DFT results

LDA predicts that HfSSe (Se-Hf-S from the top) on ZrS2 halfway between AbC AcB and AbC BaC stacking (sites lettered from the bottom, anions in capitals, strained to a common lattice) (remark: not checked against measurements) has an energy relative to AbC AcB stacking of 11.34 meV per unit cell, an interlayer spacing between the facing atomic planes of 2.956 Å and an electrostatic potential step (vacuum above minus below) of -2.0 mV. optB86b-vdW predicts that a bilayer of SnSSe (S-Sn-Se from the bottom) on SnS2 in AbC CbA stacking (sites lettered from the bottom, anions in capitals, strained to a common lattice) (remark: not checked against measurements; sensitive to the choice of valence shells) has an energy relative to AbC AcB stacking of 86.05 meV per unit cell and an interlayer spacing between the facing atomic planes of 3.696 Å. r2SCAN+rVV10 predicts that a bilayer of ZrSSe (S-Zr-Se from the bottom) on SnS2 in AbC BaC stacking (sites lettered from the bottom, anions in capitals, strained to a common lattice) (remark: not checked against measurements) has an energy relative to AbC AcB stacking of -13.29 meV per unit cell, an interlayer spacing between the facing atomic planes of 3.021 Å, an electrostatic potential step (vacuum above minus below) of -55.3 mV, an interlayer shear mode of rigid layers of 18.2 cm-1, an interlayer breathing mode of rigid layers of 34.3 cm-1 and an electron transfer from the lower layer to the upper of -0.30 ×10¹² cm⁻². optB86b-vdW predicts that an antiparallel bilayer of CdI2-type ZnBr2 on HfSe2 midway between AbC AcB and AbC BaC stacking (sites lettered from the bottom, anions in capitals, strained to a common lattice) (remark: not checked against measurements; sensitive to the choice of valence shells) has an energy relative to AbC AcB stacking of 16.90 meV per unit cell and an interlayer spacing between the facing atomic planes of 3.285 Å. r2SCAN+rVV10 predicts that HfSSe on HfSe2 with the S plane at the interface (S-Hf-Se upward), AbC CbA stacking (sites lettered from the bottom, anions in capitals, strained to a common lattice) (remark: not checked against measurements) has an energy relative to AbC AcB stacking of 64.42 meV per unit cell, an interlayer spacing between the facing atomic planes of 3.657 Å and an electrostatic potential step (vacuum above minus below) of -69.5 mV. r2SCAN+rVV10 gives the antiparallel MgI2 bilayer at a fractional shift of 1/6 along the long cell diagonal from AbC CbA stacking (upper layer shifted) (sites lettered from the bottom, anions in capitals, AbC AcB is at 1/3) (remark: not checked against measurements) an energy relative to AbC AcB stacking of 40.10 meV per unit cell, an interlayer spacing between the facing atomic planes of 3.992 Å and an electrostatic potential step (vacuum above minus below) of 0.5 mV. r2SCAN+rVV10 gives a bilayer of SnSSe (Se-Sn-S from the bottom) on SnSe2 with its upper layer shifted 5/12 of the cell's long diagonal from AbC CbA stacking (sites lettered from the bottom, anions in capitals, strained to a common lattice, AbC AcB is at 1/3) (remark: not checked against measurements) an energy relative to AbC AcB stacking of 11.07 meV per unit cell, an interlayer spacing between the facing atomic planes of 3.205 Å and an electrostatic potential step (vacuum above minus below) of -292.5 mV.